Calculated properties

Mo2Sb3O9(BO3) in P1 by an independent-particle absorption spectrum (r²SCAN, shifted to HSE06's gap) → double refraction for 589 nm light 0.159, index of refraction at 589 nm 2.24, calculated optical absorption edge minus bandgap 0.21 eV
HgCdSiTe4 in I-4, #82 by HSE06, on the structure from r²SCAN+rVV10, of the electrons alone, at long wavelengths → refractive index from the HSE06 hybrid functional 2.844, HSE06 birefringence 0.017
Mg2Ir5CuB2 in P4/mbm by DFT-r2SCAN → net magnetization 0.00 μ_B/atom
LaRh3C in Pm-3m, #221 by DFT-PBEsol → electrical resistivity due to phonon scattering at 300 K along the least resistive direction 27.27 uOhm cm, ratio of the largest to the smallest principal resistivity 1.00, 300 K nanowire resistivity for a square cross section 8 nm on a side 101.8 uOhm cm
CsSrBiO3 in P-3m1, #164 by DD-r²SCANH with spin-orbit coupling → smallest vertical gap relative to the band gap Eg, both from DD-r2SCANH 0.18 eV
RuOsSi2 in Fm-3m, #225, element: Ru by PBEsol, harmonic → lowest zone-centre optic phonon wavenumber calculated with PBEsol (negative when imaginary) 222 1/cm, ω_max(Γ) (PBEsol, no NAC) 341 1/cm, PBEsol-calculated frequency of the lowest-lying cell-doubling phonon (negative for an unstable mode) 106 1/cm, most negative imaginary-mode wavenumber calculated with the PBEsol functional (0 if none) 0 1/cm, ω_max (PBEsol phonons) 502 1/cm, ⟨ωph⟩ from PBEsol 243 1/cm
tetragonal lead tellurite by r²SCAN with spin-orbit coupling → electronic band gap Eg at the r²SCAN+SOC level 2.98 eV
CaMg4Pd in Pmma by DFT-r2SCAN → crystal density 2.87 g/cm³, signed distance to the hull of all other phases (positive above) 11 meV atom⁻¹, atomisation energy per atom 2.50 eV per atom, DOS at EF 0.48 per eV per atom
ThTe2Br2 in C2/m, #12 by r²SCAN+D4 → E_form -1.45 eV per atom
NaZn3GaO5 in P1, #1 by DFT-r2SCAN → conduction-band effective mass 0.27 mₑ
RbK2As in Fm-3m, #225 by DFT-HSE06 → calculated band gap Eg 1.48 eV
ordered GeI0.5Cl1.5 in Cm, #8 by r²SCAN+rVV10 → signed distance to the hull of all other phases (positive above) 44 meV atom⁻¹